First-principles data

When MoIrAl (001) (Imma) (slab thickness = 11.2 Å) is calculated with r²SCAN, the mean nearest-neighbour (NN) spacing is 2.445 Å, the geometric slab thickness excluding atomic radii is 10.19 Å and the shortest interatomic contact is 2.365 Å.